Calculations on a loss peak (mostly the O-H stretch of OH bonded to Si and Zr) in the infrared difference spectrum (after less before, reacting groups only, field normal to the surface, 20 cm-1 line width) of the step Zr-O-H* + Hf(NMe2)4 → Zr-O-Hf(NMe2)3* + HNMe2 (earlier: ZrCl4 binds at O-H and loses Cl as HCl, then H2O replaces the grafted group's Cl with OH, releasing HCl (three times)) on OH-terminated α-cristobalite SiO<sub>2</sub>(101) with 4.9 single Si-OH groups per nm² (in-plane cell area of 1.6 nm²) with r²SCAN+rVV10 (remark: such values missed their lab check in r2SCAN+rVV10; the product may have lower forms) yield a band position (harmonic approximation) of 3702 cm⁻¹.